Simulation summary

SCAN run on Zr3MoSi4 (Pm) finished: theoretical band gap = 0.00 eV
PBEsol run on corundum-type In₂O₃ (R-3c), -2% biaxial strain in the (0001) plane finished: theoretical band gap = 1.26 eV [experimental value: unstrained In2O3 (corundum type, R-3c): band gap 3.0 eV (approximate)]
PW91 run on tetragonal NaLaTi₂O₆ (P4/mmm) finished: theoretical band gap = 1.92 eV
PBE0@PBE run on γ-P3N5 (Imm2), -2.4% biaxial strain in the (001) plane finished: theoretical band gap = 4.78 eV [experimental value: P3N5 (amorphous): optical gap 5.1 eV (film, approximate value)]